DFT-r2SCAN predicts that Mn in place of Si at the Σ = 5 (310) symmetric tilt grain boundary (tilt axis [001]) in fluorite NiSi2 (Si substitutional site, 1.1 Å off the boundary plane, 1 solute/0.92 nm²) (remark: not checked against measurements) has a segregation energy from a substitutional site in bulk NiSi2 (negative if bound) of 0.40 eV.